When GdCuO3(100) surface in Pnma (12.5 Å film) is calculated with HISS, the highest spin magnetic moment among all atomic sites is 6.939 μB.

We ran r2SCAN+D3(BJ)-ATM on a neutral As vacancy (site 7 of 8) in In7AlAs8 in R3m (48-atom cell) and found that its highest spin magnetic moment among all atomic sites is 0.098 μB.